Computed values

DFT-PBE predicts that paraelectric SnPSe3 (constrained to the SnPS3 lattice) has an average nearest-neighbor distance of 2.366 angstrom and an average distance from the Se site to the atoms in its nearest-neighbour shell of 2.209 angstrom.
DFT-PBE predicts that Ga2NP [P3m1] (ε = +1.5% along [11-20], all other strain components zero) has an average nearest-neighbor distance of 2.103 angstrom, a shortest N–neighbor distance in the first coordination shell of 1.965 angstrom and a distance from nitrogen to the furthest atom in its first coordination sphere of 2.150 angstrom.
DFT-r2SCAN gives AlTaO4 [Cmc21] (shear strain of +6.75% between the [001] and [010] directions) an average nearest-neighbor distance of 1.835 angstrom, a shortest Al–neighbor distance in the first coordination shell of 1.779 angstrom and a distance from aluminum to the furthest atom in its first coordination sphere of 1.993 angstrom.
DFT (LDA) gives an isolated sheet of SnO (in-plane εxx = εyy = +1%) an average nearest-neighbor distance of 2.116 angstrom, a thickness between the outermost atoms of 2.673 angstrom, a shortest O–neighbor distance in the first coordination shell of 2.116 angstrom and a distance from oxygen to the furthest atom in its first coordination sphere of 2.159 angstrom.
DFT-PBEsol gives β-Cr2N ((0001)-plane biaxial strain: +1.5%, cell clamped out of plane) an average nearest-neighbor distance of 1.919 angstrom, a shortest N–neighbor distance in the first coordination shell of 1.914 angstrom and a distance from nitrogen to the furthest atom in its first coordination sphere of 1.937 angstrom.
DFT-PBE predicts that a sheet of Sn3GeSe4 has an average nearest-neighbor distance of 2.764 angstrom, a thickness between the outermost atoms of 2.490 angstrom, a unit-cell edge length a of 7.226 angstrom and an avg. NN distance at the Se site (4 neighbors) of 2.820 angstrom.
DFT-PBE gives an isolated sheet of ordered GeS0.5Se0.5 (in-plane εxx = εyy = +2.4%) an average nearest-neighbor distance of 2.470 angstrom, a thickness between the outermost atoms of 2.477 angstrom, a shortest Ge–neighbor distance in the first coordination shell of 2.396 angstrom and a distance from germanium to the furthest atom in its first coordination sphere of 2.649 angstrom.
DFT-PBE gives PbSiGe2 [R3m] (+2.4% uniaxial strain along [0001], other dimensions held) an average nearest-neighbor distance of 2.538 angstrom, a shortest Ge–neighbor distance in the first coordination shell of 2.444 angstrom and a distance from germanium to the furthest atom in its first coordination sphere of 2.833 angstrom.
PBE+D3(BJ) gives HgSiSb2 [R3m] (on the lattice of PbSiSb2) an average nearest-neighbor distance of 2.785 angstrom and an avg. NN distance at the Hg site (3 neighbors) of 3.278 angstrom.
DFT-PBEsol gives an isolated sheet of LaYTe6 (in-plane εxx = εyy = +3%) an average nearest-neighbor distance of 3.176 angstrom, a thickness between the outermost atoms of 9.025 angstrom, a shortest Y–neighbor distance in the first coordination shell of 3.156 angstrom and a distance from yttrium to the furthest atom in its first coordination sphere of 3.279 angstrom.
DFT-PBEsol predicts that YSe [Fm-3m] (constrained to the YS lattice) has an average nearest-neighbor distance of 2.729 angstrom and an avg. NN distance at the Se site (6 neighbors) of 2.729 angstrom.
DFT-PBEsol gives HfTaCN [P3m1] (constrained to the HfWCN lattice) an average nearest-neighbor distance of 2.222 angstrom and an avg. NN distance at the Ta site (6 neighbors) of 2.211 angstrom.
PBE+D3(BJ) predicts that PbZnSiS4 [R3m] ((0001)-plane biaxial strain: -1.5%, cell clamped out of plane) has an average nearest-neighbor distance of 2.403 angstrom, a shortest Zn–neighbor distance in the first coordination shell of 2.228 angstrom and a distance from zinc to the furthest atom in its first coordination sphere of 2.441 angstrom.
PBE+D3(BJ) gives Zn2NCl [R3m] (+2% biaxial strain in the (0001) plane, other dimensions held) an average nearest-neighbor distance of 2.065 angstrom, a shortest Cl–neighbor distance in the first coordination shell of 2.447 angstrom and a distance from chlorine to the furthest atom in its first coordination sphere of 2.447 angstrom.
DFT-PBE gives ZnMn5Ir2 [Amm2] (constrained to the MgMn5Ir2 lattice) (remark: doubtful) an average nearest-neighbor distance of 2.608 angstrom and an avg. NN distance at the Zn site (12 neighbors) of 2.670 angstrom.
DFT-PBEsol predicts that an isolated sheet of TiSe2 has an average nearest-neighbor distance of 2.534 angstrom, a thickness between the outermost atoms of 3.114 angstrom, a unit-cell edge length a of 3.463 angstrom and an avg. NN distance at the Ti site (6 neighbors) of 2.534 angstrom.
DFT-PBE predicts that HfC2 [P6/mmm] (constrained to the HfB2 lattice) has an average nearest-neighbor distance of 2.049 angstrom and an avg. NN distance at the C site (3 neighbors) of 1.815 angstrom.
DFT-PBEsol gives RuAl2 [P-3m1] (constrained to the CoAl2 lattice) an average nearest-neighbor distance of 2.493 angstrom and an avg. NN distance at the Ru site (6 neighbors) of 2.493 angstrom.
DFT-PBE predicts that Al3AsSb2 [P3m1] (ε = +3% along [11-20], all other strain components zero) has an average nearest-neighbor distance of 2.605 angstrom, a shortest As–neighbor distance in the first coordination shell of 2.510 angstrom and a distance from arsenic to the furthest atom in its first coordination sphere of 2.622 angstrom.
DFT-PBE gives rhombohedral Al4C3 [R-3m] (+3.6% biaxial strain in the (11-20) plane, other dimensions held) an average nearest-neighbor distance of 2.019 angstrom, a shortest Al–neighbor distance in the first coordination shell of 1.984 angstrom and a distance from aluminum to the furthest atom in its first coordination sphere of 2.273 angstrom.
DFT-PBE predicts that PtCd2 [Fm-3m] has an average nearest-neighbor distance of 2.799 angstrom, a unit-cell edge length a of 6.463 angstrom and an avg. NN distance at the Cd site (4 neighbors) of 2.799 angstrom.
DFT-PBEsol gives an isolated sheet of GeBr2 an average nearest-neighbor distance of 2.797 angstrom, a thickness between the outermost atoms of 3.203 angstrom, a unit-cell edge length a of 3.972 angstrom and an avg. NN distance at the Br site (3 neighbors) of 2.797 angstrom.
DFT-PBEsol predicts that tetragonal PtS ((100)-plane biaxial strain: +1.5%, cell clamped out of plane) has an average nearest-neighbor distance of 2.329 angstrom, a shortest Pt–neighbor distance in the first coordination shell of 2.327 angstrom and a distance from platinum to the furthest atom in its first coordination sphere of 2.335 angstrom.
PBE+D3(BJ) predicts that TaMoS3Se [P-3m1] (+2.4% uniaxial strain along [11-20], other dimensions held) has an average nearest-neighbor distance of 2.453 angstrom, a shortest S–neighbor distance in the first coordination shell of 2.422 angstrom and a distance from sulfur to the furthest atom in its first coordination sphere of 2.452 angstrom.
DFT-PBEsol gives K3NaTe2O6 [P-3] ((0001)-plane biaxial strain: -3.6%, cell clamped out of plane) an average nearest-neighbor distance of 2.108 angstrom, a shortest Te–neighbor distance in the first coordination shell of 1.866 angstrom and a distance from tellurium to the furthest atom in its first coordination sphere of 1.866 angstrom.
DFT-PBEsol gives zinc-blende CdTe (constrained to the HgTe lattice) an average nearest-neighbor distance of 2.820 angstrom and an avg. NN distance at the Cd site (4 neighbors) of 2.820 angstrom.
DFT-PBEsol predicts that an isolated sheet of WTaSTe3 has an average nearest-neighbor distance of 2.559 angstrom, a thickness between the outermost atoms of 3.770 angstrom, a unit-cell edge length a of 3.495 angstrom, a lattice constant b of 6.020 angstrom and an avg. NN distance at the Ta site (6 neighbors) of 2.668 angstrom.
DFT-PBE predicts that alpha-quartz SiO2 [P3221] ((0001)-plane biaxial strain: -1.5%, cell clamped out of plane) has an average nearest-neighbor distance of 1.625 angstrom, a shortest O–neighbor distance in the first coordination shell of 1.625 angstrom and a distance from oxygen to the furthest atom in its first coordination sphere of 1.629 angstrom.
DFT-r2SCAN gives NaBiSe2 [R-3m] (constrained to the AgBiSe2 lattice) an average nearest-neighbor distance of 2.916 angstrom and an avg. NN distance at the Na site (6 neighbors) of 2.913 angstrom.
DFT (LDA) gives GeO2 [P3121] (at 6 GPa) (remark: doubtful) an average nearest-neighbor distance of 1.729 angstrom and a d_min(Ge–any atom) of 1.729 angstrom.
PBE+D3(BJ) predicts that Mo4S3Se2Te3 [Pm] ((001)-plane biaxial strain: +3%, cell clamped out of plane) has an average nearest-neighbor distance of 2.513 angstrom, a shortest S–neighbor distance in the first coordination shell of 2.400 angstrom and a distance from sulfur to the furthest atom in its first coordination sphere of 2.446 angstrom.
DFT (LDA) predicts that an isolated sheet of ZrSnSe4 (in-plane εxx = εyy = -1.6%) has an average nearest-neighbor distance of 2.658 angstrom, a thickness between the outermost atoms of 3.237 angstrom, a shortest Sn–neighbor distance in the first coordination shell of 2.667 angstrom and a distance from tin to the furthest atom in its first coordination sphere of 2.745 angstrom.